Simulation summary

tetragonal Rh<sub>2</sub>MnGa [#123]; WC (remark: doubtful: it includes the strain energy of another functional's geometry); energy of formation: -0.46 eV/atom
orthorhombic Ga<sub>5</sub>InSb<sub>3</sub>As<sub>3</sub> [#25]; r²SCAN; energy of formation: -0.29 eV/atom
Ta4CoCu3Al4 [Amm2]; optB88-vdW (remark: doubtful: it includes the strain energy of another functional's geometry); energy of formation: -0.24 eV/atom
Co6NiTa2V2 [P3m1]; vdW-DF-C09 (remark: doubtful: it includes the strain energy of another functional's geometry); energy of formation: -0.12 eV/atom
monoclinic BiRuCa<sub>2</sub>O<sub>6</sub> [#12]; MACE-MPA-0 (machine-learned potential); energy of formation: -1.97 eV/atom
trigonal Cu<sub>3</sub>ScP<sub>2</sub> [#164]; PBEsol; energy of formation: -0.55 eV/atom
monoclinic CrHf<sub>5</sub>N<sub>6</sub> [#12]; vdW-DF2 (remark: not the ground state; doubtful: it includes the strain energy of another functional's geometry); energy of formation: -1.38 eV/atom
tetragonal CaB<sub>2</sub>Te<sub>4</sub> [#87]; r²SCAN; energy of formation: -0.25 eV/atom
rhombohedral In<sub>2</sub>Zr<sub>2</sub>C [#166]; r²SCAN; energy of formation: -0.67 eV/atom
UAu2 [Cmmm]; r²SCAN; energy of formation: -0.50 eV/atom
KBa2O6Br [R-3]; GAM; energy of formation: -1.10 eV/atom
rhombohedral RbICl<sub>6</sub> [#166]; PBEsol; energy of formation: -0.74 eV/atom
rhombohedral SnSi<sub>7</sub> [#166]; r²SCAN; energy of formation: 0.09 eV/atom
rhombohedral AgMg<sub>2</sub>O<sub>6</sub>Cl [#146]; PBEsol; energy of formation: -0.81 eV/atom
Rh4Ga3Ge [R3]; PBEsol; energy of formation: -0.63 eV/atom
tetragonal AlCuBe<sub>2</sub>Te<sub>4</sub> [#121]; r²SCAN; energy of formation: -0.43 eV/atom